At the PBE0-D3(BJ)//ωB97X-D3(BJ) level, the gas-phase dissociative ionization e⁻ + Te(SiMe3)Cl → Te(SiMe3) + Cl⁺ + 2 e⁻ (remark: not checked against measurements) shows a thermochemical threshold energy at 0 K of 15.61 eV. According to B2GP-PLYP-D3(BJ)//ωB97X-D3(BJ), the gas-phase dissociation SiCl2(SH) → SiCl2 + SH (remark: not checked against measurements) has a bond dissociation energy at 0 K of 2.03 eV. According to PBE0-D3(BJ)//ωB97X-D3(BJ), the gas-phase ion-pair formation e⁻ + AlCl3(thf) → AlCl2(thf)⁺ + Cl⁻ + e⁻ (thf: tetrahydrofuran) (remark: not checked against measurements) has a thermochemical threshold energy at 0 K of 7.44 eV. At the r²SCAN with HSE06 band edges level, a substitutional copper impurity at the aluminum site (CuAl) in CuAu-I Ga₀.₅Al₀.₅As (an ordered alloy) (remark: a further charge may be stable; this method missed its lab check) shows a highest stable charge of 0.00 e and a lowest stable charge of -2 e. According to DD-PBE0 on HSE06 geometries, Mo on Hf's site in monoclinic HfO2 in P21/c (charge -2, spin 1, about C1 symmetry, nucleus: Mo with 6 O at 2.06 to 2.36 Å, part of the defect and with the most spin) (remark: this charge is never the stable one) has a net spin on the atom (in its Voronoi cell) of 1.785 electrons. At the harmonic transition-state theory on RPBE//rev-vdW-DF2 level, the reaction Cu(hfac)(vtms)* → Cu(vtms)* + hfac* on Al-terminated θ-CuAl2(001) precovered with 5.5 CH3 per nm² (1.83 nm² cell, hfac: hexafluoroacetylacetonate, vtms: vinyltrimethylsilane, SiC5H12) (remark: the surface itself rearranges; the layer rearranges into a higher form than its reference, and a lower one may exist; may be too fast, as any rise to the separated fragments isn't counted) shows a log10 of the reaction probability per collision from the gas (300 °C, if the layer doesn't block it) of -20.5. According to LAK with a full core hole on r²SCAN geometries, an O atom (neighbours Zn at 1.92 Å (which has 4 O), Zn at 2.01 Å (4 O), Zn at 2.04 Å (4 O), In at 2.09 Å (6 O)) in In-Zn-O in the amorphous phase (In:Zn at. ratio 1:3) (defect-free, quenched sample 3, 1 eV broadening, energy scale calibrated to ZnO's measured peak) (remark: such values missed their lab check; a learned potential made the glass) has an onset of the O K-edge absorption (where the cross-section reaches 0.25 Mb) of 531.81 eV, a centroid of the O K-edge absorption (over 528 to 548 eV) of 538.65 eV, a peak energy of the O K-edge absorption (1st of 3 peaks) of 534.2 eV, a peak energy of the O K-edge absorption (2nd of 3 peaks) of 536.0 eV and a peak energy of the O K-edge absorption (3rd of 3 peaks) of 538.6 eV. According to harmonic transition-state theory on rev-vdW-DF2, the reaction Ru(PF3)5* → Ru(PF3)4* + PF3* on Ru(0001) precovered with 7.5 O per nm² (1.59 nm² cell) (remark: this method missed its lab check on clean surfaces' barriers) has a log10 of the forward rate constant in s⁻¹ (200 °C) of 2.1, a log10 of the forward rate constant in s⁻¹ (300 °C) of 3.9, a log10 of the forward rate constant in s⁻¹ (400 °C) of 5.2 and a log10 of the reaction probability per collision from the gas (300 °C, if the layer doesn't block it) of -8.7.